Pt₂AgGa₂ (P4/mbm) / r²SCAN / Re(ε) at 633 nm: -4.0 / absorptive part ε_2 of the complex permittivity for 633 nm light: 19
WMo₂PtN (P4/mmm) / r²SCAN / ΔH_f: -0.23 eV atom⁻¹
Mn₂PdAl₃ (P4/mmm) / r²SCAN (remark: metallic, and in good metals electrons carry most of the heat) / B/G: 1.50 / longitudinal wave velocity: 5.78 km/s / S-wave velocity V_S: 3.44 km/s / average sound speed v_avg: 3.80 km/s / characteristic Debye temperature Θ: 470 K / minimum lattice thermal conductivity: 1.2 W/m·K
AgCd₅Cl₁₂ (C2/m) / r²SCAN+rVV10 / largest sphere-integrated spin magnetic moment: 0.39 Bohr magnetons
FeRuSi₂ (Pmma) / r²SCAN / number of 3d electrons per iron atom in filled states: 7.2 / occupied Fe 3d band center relative to the Fermi level: -2.53 eV / number of 4d electrons per ruthenium atom in filled states: 7.6 / occupied Ru 4d band center relative to the Fermi level: -3.91 eV / number of 3p electrons per silicon atom in filled states: 2.6 / occupied Si 3p band center relative to the Fermi level: -5.93 eV
C13H13ClN4O6 (P-1) / r²SCAN+rVV10 / avg. Bader vol. (C): 9.4 Å³ / avg. Bader vol. (H): 5.3 Å³ / avg. Bader vol. (O): 15.8 Å³ / avg. Bader vol. (N): 13.1 Å³ / avg. Bader vol. (Cl): 5.5 Å³
La₂Pt₄SnGe₃ (P4̄m2) / r²SCAN / d_NN(Pt–Ge): 2.47 Å / d_NN(Pt–Sn): 2.63 Å / d_NN(La–Pt): 3.34 Å
Ca₂ThH₈ (Immm) / r²SCAN / number of 6d electrons per thorium atom in filled states: 2.7 / occupied Th 6d band center relative to the valence band maximum: -2.61 eV / number of 5f electrons per thorium atom in filled states: 0.6 / occupied Th 5f band center relative to the valence band maximum: -1.22 eV / number of 1s electrons per hydrogen atom in filled states: 1.3 / occupied H 1s band center relative to the valence band maximum: -2.37 eV